Simulation summary

r2SCAN predicts that Hf₅Rh [C2/m, monoclinic] has a calculated band gap of 0.00 eV.

AM05 predicts that MgAg₂ZrSe₄ [I4̄, tetragonal] has a mean atomic volume of 26.9 Å3/atom.

SCAN+rVV10 predicts that FePt₆Ni [P4/mmm, tetragonal] (remark: doubtful) has an electron spin polarization in an energy window around EF of -17.33 %.

r2SCAN predicts that Ga₇AlP₄Bi₄ [R3m, rhombohedral] has a density of electronic states g(E) within roughly 0.4 eV on either side of the Fermi level of 0.107 states/eV per atom.

HSE06 gives LuAl₂CNO [R3̄m, rhombohedral] a calculated band gap of 1.08 eV.

r2SCAN predicts that V11Co [Immm] has a mean atomic volume of 12.9 Å3/atom.

r2SCAN gives Ge₇C₃ [Cm, monoclinic] (on the lattice of Si7C3) (remark: doubtful) a density of electronic states g(E) within roughly 0.2 eV on either side of the Fermi level of 0.108 states/eV per atom.

PET-OMat-S (machine-learned potential) gives Nb₂W₇ [P3̄m1, trigonal] a C44 of 120.9 GPa, a Voigt-Reuss-Hill Poisson ratio ν_VRH of 0.318, a polycrystalline P-wave velocity of 5.028 km/s, an aggregate shear-wave velocity VS of 2.597 km/s and a ΘD (elastic) of 339.6 K.

r2SCAN gives K₂Ag₂TiS₄ [P2, monoclinic] (C222 order with 50% unlike pairs) an energy difference ΔE with respect to the C222 arrangement having 100% dissimilar-atom pairs of 33.93 meV per atom.

BEEF-vdW predicts that CaPdF₅ [Immm, orthorhombic] has a density of electronic states g(E) within roughly 0.2 eV on either side of the Fermi level of 0.221 states/eV per atom.

WC predicts that C₁₃H₆F₄O₄Te [P2₁2₁2₁, orthorhombic] has a calculated smallest direct gap of 2.239 eV.

MACE-MPA-0 (machine-learned potential) gives Ga₂Al₂B₃N₇ [R3m, rhombohedral] (remark: without LO-TO splitting) a highest phonon wavenumber at q = 0 (without LO–TO splitting) of 1131 1/cm.